Simulation summary

DFT-r2SCAN predicts that a neutral missing germanium atom (site 4 of 12) in Ge6C (space group R3m) (42 atoms per supercell) has an average displacement of first-nearest-neighbor atoms away from the defect site of -0.445 Å and a maximum host-atom displacement of 0.475 Å.
DFT-r2SCAN predicts that a lanthanum substitutional on calcium in BaCaZnSe3 (space group Cmcm) (1/6 substitution) has a unit-cell parameter a of 4.282 Å, a b lattice parameter of 14.13 Å, a cell parameter along the c axis of 11.19 Å, a ⟨dNN⟩ (dopant site, 6-fold coordination) of 3.004 Å and a change in average atomic volume of 1.965 %.
rev-vdW-DF2 predicts that a copper substitutional on nickel in TiRuNiAl (space group F-43m) (1/8 substitution) (remark: doubtful: it includes the strain energy of another functional's geometry) has a ΔE_sub of 0.83 eV.
DFT-PBEsol predicts that Sr2ZnPAs (space group Cmc21) has a ΔEf of -0.97 eV per atom.
DFT-HSE06 predicts that the (100) surface of La6AgGa (space group I4/mmm) (10.6 Å film) has a density of states N(E) averaged over approximately EF ± 0.2 eV of 0.847 states/eV per atom.
optB88-vdW gives Ta2W2Mo3P7 (space group P3m1) a density of states N(E) averaged over approximately EF ± 0.4 eV of 0.352 states/eV per atom.
DFT-HSE06 predicts that a neutral missing aluminum atom (10-fold site) in SrPd4Al8 (space group C2/m) (26 atoms per supercell, pure elements as reference) (remark: doubtful: it includes the strain energy of another functional's geometry) has a ΔEf of 1.92 eV.
HSE06+D3(BJ) gives a neutral missing antimony atom in SbN2Te2 (space group P-1) (35 atoms per supercell, pure elements as reference) (remark: doubtful: it includes the strain energy of another functional's geometry) a ΔEf of 0.43 eV.
SevenNet-0 (machine-learned potential) predicts that Ir2Cu3Al3 (space group P3m1) has a lowest q = 0 optical phonon frequency ν_opt (minus sign if imaginary) of 42.41 cm^-1.
r²SCAN+D3(BJ)-ATM gives TaW4S8Se2 (space group Cm) a mean atomic volume of 18.9 Å³ per atom.
DFT-PBEsol gives a neutral missing silver atom (site 1 of 3) in Ag5SnSe6 (space group C2/m) (36 atoms per supercell) a density of states N(E) averaged over approximately EF ± 0.4 eV of 0.422 states/eV per atom.
DFT-r2SCAN gives the (110) surface of FePdAl2 (space group P4/mmm) (8.3 Å film) a magnetic moment per atom of 0.37 μB per atom.
DFT-HSE06 predicts that a neutral Ge vacancy in Si4GeSn3 (space group Pmm2) (32-atom cell, from the pure elements) (remark: doubtful: it includes the strain energy of another functional's geometry) has a ΔEf of 2.28 eV.
rVV10 predicts that an antimony substitutional on silicon in SiS2 (space group P21/c) (1/12 substitution) has a ΔE_sub of 2.44 eV.
DFT-HSE06 gives an indium substitutional on tin (7-fold site) in Ru3Sn7 (space group Im-3m) (1/28 substitution) a theoretical HOMO-LUMO energy gap ΔEHL of 0.000 eV.
HISS predicts that LiSc2BiO6 (space group R3) has a theoretical widest band gap in the vicinity of the Fermi level of 4.694 eV, a theoretical HOMO-LUMO energy gap ΔEHL of 4.694 eV, a polycrystalline shear modulus in the Voigt-Reuss-Hill approximation of 66.23 GPa, a modulus of elasticity (Hill average) of 167.5 GPa, an elastic stiffness constant C11 of 237.7 GPa and an elastic stiffness constant C12 of 99.90 GPa.
MACE-MPA-0 (machine-learned potential) gives Al substituting for Sn in La2Pt3Sn (space group P63/mmc) (1 in 6) a ΔE_sub of -0.20 eV.
r²SCAN+rVV10 predicts that a chlorine substitutional on selenium (site 2 of 3) in Ge4SSe3 (space group Pc) (1/12 substitution) has a ΔE_sub of 0.28 eV.
DFT-r2SCAN predicts that a (11-20) slab of Ta2BP (space group P63/mmc) (film thickness 8.3 Å) has a specific surface energy of 3.25 J m⁻².
DFT-r2SCAN predicts that a (11-20) slab of RuCo3 (space group P-6m2) (film thickness 3.8 Å) has a density of states N(E) averaged over approximately EF ± 0.2 eV of 1.077 states/eV per atom, a spin polarization near EF of -36.54 % and a highest spin magnetic moment among all atomic sites of 2.038 μB.
DFT-PBEsol predicts that a cobalt substitutional on copper in 3R beta-CuCNS (12.5% Co doping) has a total spin moment per cell of 1.999 μB and a highest spin magnetic moment among all atomic sites of 1.579 μB.
DFT-r2SCAN gives a gallium substitutional on mercury (site 3 of 3) in Hg5Se3Te2 (space group Cm) (1/15 substitution) a unit-cell parameter a of 7.716 Å, a b lattice parameter of 22.48 Å, a cell parameter along the c axis of 4.478 Å, a ⟨dNN⟩ (dopant site, 4-fold coordination) of 2.565 Å and a change in average atomic volume of -0.311 %.
DFT-HSE06 predicts that a (100) slab of RbNaS (space group P4/nmm) (film thickness 11.6 Å) has a specific surface energy of 0.37 J m⁻².
DFT-HSE06 gives a (10-10)-oriented slab of SrLaIn (~10 Å thick) a vacuum work function of 3.30 eV.
r²SCAN+D4 predicts that a selenium substitutional on iodine in BeZnI4 (space group C2) (1/24 substitution) (remark: doubtful: it includes the strain energy of another functional's geometry) has a ΔE_sub of 1.56 eV.
AM05 gives MgCu4Sn-type MgLaNi4 a density of states N(E) averaged over approximately EF ± 0.4 eV of 0.893 states/eV per atom.
HSE12s gives a (100) slab of NiAsS (space group Pca21) (film thickness 11.2 Å) a vacuum work function of 5.39 eV.
DFT-r2SCAN gives a neutral missing indium atom in Pd9AuIn2 (space group P4/mmm) (24 atoms per supercell) a density of states N(E) averaged over approximately EF ± 0.4 eV of 0.894 states/eV per atom.
optB86b-vdW gives a gold substitutional on copper (site 1 of 2) in Cu6ZnGa (space group P-6m2) (1/18 substitution) a density of states N(E) averaged over approximately EF ± 0.4 eV of 0.291 states/eV per atom.
r²SCAN+D3(BJ)-ATM predicts that Ba8RhPt3 (space group R-3m) has a density of states N(E) averaged over approximately EF ± 0.4 eV of 0.583 states/eV per atom.
r²SCAN-L gives RhPt5Pd4 (space group P4/mmm) a density of states N(E) averaged over approximately EF ± 0.2 eV of 1.842 states/eV per atom.
DFT-r2SCAN predicts that F substituting for O (next to 2 Nb) in KNbO3 (space group P4mm) (1 in 24) (remark: doubtful: the cells may differ in a second way, such as a distortion that only some of them made, so their differences needn't come from the stated change) has a unit-cell parameter a of 4.033 Å, a cell parameter along the c axis of 3.978 Å and a ⟨dNN⟩ (dopant site, 2-fold coordination) of 2.231 Å.